According to r2SCAN ΔSCF on r2SCAN+rVV10 geometries, a surface Ni atom (bonded to 6 Al and 4 Ni, and to Cl of the adsorbate; 0.1 Å below the adsorbate-free surface's top heavy atom) beside reacted SiH3Cl (split into SiH3 (on Ni) and Cl (on Al and Ni)) on clean (110)-oriented NiAl surface (coverage 1.08 per nm²) (remark: its lab check passed, but had no case like this; other products may be lower) has a binding energy of the Ni 2p3/2 photoemission line (zero at the Fermi level, calibrated using one measured line) of 852.41 eV, a ΔBE(Ni 2p3/2) vs. the substrate peak of -0.46 eV, an initial-state term of ΔE$_B$(Ni 2p3/2) relative to the substrate line of -0.32 eV and a final-state (screening) contribution to the Ni 2p3/2 binding energy shift from the substrate line of -0.14 eV.
At the PBEsol ΔSCF on r2SCAN+rVV10 geometries level, a surface Ni atom (bonded to 4 Si, and to Ge of the adsorbate; 0.1 Å above the adsorbate-free surface's top heavy atom) beside reacted GeCl4 (split into Cl3Ge (on Ni and Si) and Cl (on Si)) on clean NiSi(010) slab (Miller indices referred to the Pnma cell with b shortest) (coverage 0.89 per nm²) (remark: its lab check passed, but had no case like this; the thin slab distorts; the surface is metastable, as it has a lower form; its calibration, in a metal, may not carry over; other products may be lower) shows a binding energy of the Ni 2p3/2 photoemission line (zero at the Fermi level, calibrated using one measured line) of 853.33 eV.